DFT results

Crystal, Space group, System, Theory, Remark, Result
monoclinic NaCaHO, Pm, -, DFT-r2SCAN, -, shear modulus 42 GPa; Young's modulus 101 GPa
In3W4Se11, P3, -, vdW-DF3-opt2, -, computed band gap 0.24 eV
tetragonal KMg4As3, P4/mmm, -, DFT-HSE06, -, computed band gap 1.60 eV
cubic NaSrTaSiO6, F-43m, -, DFT-r2SCAN, -, electronic permittivity by r2SCAN 4.05
tetragonal Ga2S3, P-4m2, S-site P (PS), "the study of a defect (r²SCAN+rVV10, against HSE06's band edges, with one trapped carrier's self-interaction removed)", -, "defect's formation energy in mid-gap, under the growth that favours it 2.49 eV"
Ta4AsS, P4mm, -, DFT-r2SCAN, -, formation energy -0.56 eV/atom
orthorhombic Sc2InTe4, Cmcm, -, r²SCAN+rVV10, -, formation energy -1.07 eV/atom
monoclinic KNaBi2Ti2O8, P2_1, -, r²SCAN+rVV10, or more, electron mass in the heaviest direction 50 mₑ; hole mass in the heaviest direction 50 mₑ